Calculated properties

With r2SCAN+rVV10, we obtain for a lone Ti adatom on 3% biaxially compressed Cu(111) (remark: this method missed its lab check on metal adatoms) an adsorption energy from the free atom (negative if bound) of -3.387 eV.